Computed values

* low-cristobalite SiO<sub>2</sub>(101) (single-silanol coverage: 4.9 nm⁻²), band of the O-H stretch of weakly hydrogen-bonded OH bonded to Si (one mode per cell) at the reacting site after the step O-H* + SiH3(NiPr2) → O-SiH3* + HNiPr2, 1.6 nm² cell: PBEsol (remark: not checked against measurements; the product may have lower forms) out-of-plane IR intensity per cell 0.1 km/mol
* H/Si(001)-(2×1) (fully covered apart from the reacting sites), band of the antisymmetric deformation of SiH3 bonded to Ge (2 modes per cell) at the reacting site after the step SiH3CH3(g) → SiH3* + CH3* (at the two atoms of one dimer (bare Ge and bare Ge)), 2.4 nm² cell: rev-vdW-DF2 (remark: not checked against measurements; the product may have lower forms) out-of-plane IR intensity per cell 1.8 km/mol